We ran HSE06 on the ($\mathrm{F_{O}}$–$\mathrm{Hf_{Al}}$) defect complex in alpha-Al$_{2}$O$_{3}$ (charge +1, spin 1/2, about C1 symmetry, nucleus: O with 3 Al at 1.81 to 1.96 Å and 1 Hf at 2.12 Å, 2.12 Å from the atom with the most spin) and found that its a$_{iso}$(¹⁷O) is -24.5 MHz, its axial component of the ¹⁷O hyperfine tensor, (A∥ − A$_{iso}$)/2 is -8.06 MHz, its ¹⁷O quadrupolar coupling constant C$_{Q}$ is 2.37 MHz, its asymmetry of the EFG tensor is 0.10, its N↑ − N↓ in the atom's Voronoi cell is 0.072 electrons and its site-projected net spin of s character (PAW sphere) is 0.003 electrons.
We ran PBEsol on the band of the bend of OH bonded to Si (mixed with the motion of the slab's own bonds; the lower in wavenumber of 2 such; one mode per cell) at the reacting site before the step O-H* + SiH2I2 → O-SiH2I* + HI on amorphous SiO$_{2}$ with a surface OH density of 4.1 nm⁻² (slab model with a cell area of 1.5 nm²) (remark: not checked against measurements; one small patch, and a learned potential made the glass; less sure, as it couples to atoms that were held; rough, from few k-points) and found that its total in-plane IR intensity per cell (both components added) is 380 km/mol.
When the EBCHDRu/O$_{3}$ thermal ALD process for Ru on Ru(10$\bar{1}$1) (doses: 10 Pa for 2 s then 100 Pa for 10 s, with 5 s purges, PhEt: ethylbenzene, chd: 1,3-cyclohexadiene) is calculated with a mean-field microkinetic model on optB88-vdW//rev-vdW-DF2 (worse than guessing on published processes) (remark: this model missed its lab check; the model has no sink for the precursor's carbon, so any that stays limits growth; saturation is unsure, as dense layers rebuild the surface; near this end, the lack of growth may be false, as a ligand can't leave in the model), the ALD window start temperature (temperature scan 50 to 400 °C) is 200 °C.
We ran r2SCAN molecular dynamics on one impact of a neutral 25 eV Ar atom on Si(100)-(2×1), with one Cl on each dimer atom, after 6.8 exchanges per nm² of Cl for F (incident along the normal, aimed at a point 0.1 Å from the highest Si atom, on a line that passes 0.59 Å from F 1.5 Å above the top and 0.10 Å from Si at the top, slab at 0 K, depths below the host's highest atom, negative above it) (remark: one trajectory, not a mean) and found that its nearest-neighbor distance of the projectile at t = 63.8 fs is 2.25 Å, its nearest-neighbor distance of the projectile at t = 104.9 fs is 3.18 Å, its nearest-neighbor distance of the projectile at t = 146.2 fs is 2.76 Å, its nearest-neighbor distance of the projectile at t = 215.2 fs is 3.17 Å and its nearest-neighbor distance of the projectile at t = 248.2 fs is 3.54 Å.
When inward diffusion of F at the Si-terminated TaSi2(10-12) surface (the most weakly bound atom of an adsorbed layer of 9.8 F atoms/nm² (10 per cell), with the others left on the surface, from its most stable site up to 2.15 Å deep to that 2.15 to 4.3 Å deep) is calculated with r2SCAN+rVV10 on rescaled rev-vdW-DF2 geometries (remark: not checked against measurements; the layer reconstructs the surface, and other reconstructions may be lower; metastable, as a structure with a displaced host atom lies over 1 eV lower; the saddle leads to a state with a displaced host atom; not the effective barrier, as the route passes a lower minimum that would trap the atom), the energy of the saddle point relative to the starting site, without zero-point energy is 1.08 eV.
We ran r2SCAN-D4//ωB97X-D3(BJ) on Ru(CH$_{3}$)$_{2}$Cl$_{2}$ + Al(CH$_{3}$)$_{3}$ → Ru(CH$_{3}$)$_{3}$Cl + Al(CH$_{3}$)$_{2}$Cl (gas-phase ligand exchange) (remark: not checked against measurements) and found that its Δ$_{r}$H(298 K) is -74.8 kJ/mol.
When the ($\mathrm{Lu_{Hf}}$–$\mathrm{Nb_{Hf}}$) defect complex in monoclinic HfO$_{2}$ (P2$_{1}$/c, #14) (charge -1, spin 1/2, about C1 symmetry, nucleus: Nb with 7 O at 2.00 to 2.27 Å, part of the defect and with the most spin) is calculated with r2SCAN on HSE06 geometries (remark: transition-metal guests' couplings missed their lab check; the orbital term is left out, and may be large; in a test radical the isotropic part was over 25% off the all-electron value), the anisotropic hyperfine constant b of ⁹³Nb (A∥ = a + 2b) is 83.1 MHz.
When B at an Ti site in a-TiB$_{2}$ (arithmetic mean over sites) is calculated with RPBE on r2SCAN geometries (remark: not checked against measurements; a learned potential made the glass), the energy of substitution with B and Ti chemical potentials taken from the bulk elements is 3.43 eV.
We ran PBEsol ΔSCF on r2SCAN+rVV10 geometries on a C atom (bonded to 2 H, C and Zn; one of 2 alike) of intact adsorbed ZnEt2 on bare Cu(111) (coverage 0.67 per nm²) (remark: its lab check passed, but had no case like this; at best metastable, as a reacted form is lower) and found that its C 1s binding energy (referenced to the Fermi level, calibrated to one measured line) is 283.08 eV.
When Re on Al's site in zinc-blende AlP (F-43m) is calculated with DD-RSH-CAM, the nearest-neighbour Re–P distance, charge state +2 is 2.31 Å, the displacement of Re from the lattice site in charge state +2 is 0.06 Å, the nearest-neighbour Re–P distance, charge state +1 is 2.30 Å, the displacement of Re from the lattice site in charge state +1 is 0.04 Å, the nearest-neighbour Re–P distance, charge state 0 is 2.31 Å and the displacement of Re from the lattice site in charge state 0 is 0.01 Å.
When the point defect $\mathrm{Ir_{Sn}}$ in rutile SnO$_{2}$ (P4$_{2}$/mnm, #136) (spin state with total moment 2 μB for defect charge +1 and 1 μB for defect charge 0) is calculated with HISS + one-dimensional multiphonon theory with HSE06 coupling (remark: other routes probably dominate; depends on where the coupling is taken; such values missed their lab check badly, and real capture can be far faster), the direct multiphonon-emission cross section for valence-band hole capture at 300 K, q = 0 is 1.6e-23 cm².
When one Br atom on free-standing graphene with a divacancy whose 4 rim atoms are replaced by N and O in turn is calculated with HSE06-D3(BJ) on r2SCAN+rVV10 geometries (remark: r2SCAN+rVV10 missed the one such barrier measured; bonds of the sheet break open; partly strain, at r2SCAN+rVV10's lattice constant), the transition-state energy for permeation relative to the free atom is 2.27 eV, the energy relative to ½ Br$_{2}$ at the transition state for passing through is 3.42 eV and the E$_{TS}$ for crossing the sheet vs an adatom on the pristine sheet is 2.85 eV.
We ran HSE06 on diffusion of O-site S via O vacancies in rock-salt MgO (path: the lowest for long-range travel, charge +2) (remark: not checked against measurements) and found that its E$_{mig}$ is 2.42 eV, its migration volume (positive if pressure raises the barrier) is 6.4 Å³, its strain derivative of the migration barrier for biaxial strain in the (001) plane (tensile positive), minimum over orientations is -97 meV/%, its highest slope of migration energy vs. tensile biaxial strain in the (001) plane among hop orientations is -87 meV/%, its minimum strain derivative of the migration barrier over orientations, uniaxial stress along [110] (tensile strain positive) is -141 meV/% and its highest change in migration barrier per unit tensile strain over all orientations, uniaxial stress along [110] is 48 meV/%.
When V_Ge near the SiO$_{2}$/Si$_{0.75}$Ge$_{0.25}$(001) interface with Si$_{0.75}$Ge$_{0.25}$ coherently strained to Si (at a depth of 2.1 Å in the Si$_{0.75}$Ge$_{0.25}$ from interface 1, with 1 Ge + 3 Si as nearest neighbors) is calculated with HSE06 (remark: one site in one model; one charge is only metastable; the defect moves or rebonds away from this site; includes a wider rearrangement of the stack; its rebonding leaves an atom further out short of a bond; this method missed its lab check), the separation between the amorphous SiO$_{2}$ conduction-band edge and the -1/-2 trap level, E$_{C}$ − E$_{t}$ is 2.61 eV.
We ran RPBE on rescaled r2SCAN geometries on N trapped at a vacancy of Ti in hexagonal titanium boride (TiB$_{2}$) (P6/mmm, #191) (Ti vacancy creation plus N insertion beside 2 B, chemical potentials set by N$_{2}$ gas and pure titanium) (remark: not checked against measurements) and found that its heat of solution without zero-point correction is 7.91 eV and its impurity solution energy after r2SCAN zero-point correction is 7.93 eV.
When the point defect $\mathrm{Nb_{Si}}$ in zinc-blende Si$_{0.5}$Ge$_{0.5}$ (ordered phase of the alloy, minimum-energy defect configuration at each q) is calculated with HSE06 (remark: not checked against measurements), the relaxation volume in charge state -1 with the Fermi level at the valence band maximum is 11.6 Å³, the trace of the relaxation volume tensor for q = -1, E$_{F}$ at the CBM is 14.4 Å³, the dΔE_f/dε for (001) in-plane biaxial strain (positive in tension), q = -1, ε$_{F}$ = 0 at the VBM is -80 meV/% and the strain sensitivity of the charged-state formation energy at the VBM, q = -1, uniaxial tensile stress along [110], signed per unit tensile strain is -38 meV/%.